Al4NPAs2 (No. 8), +3% biaxial strain in the (001) plane; r²SCAN; cell volume per atom 19 Å^3/atom
Ba2LaTaO6 (R-3), +4.5% biaxial strain in the (0001) plane; GGA-PBE; cell volume per atom 17 Å^3/atom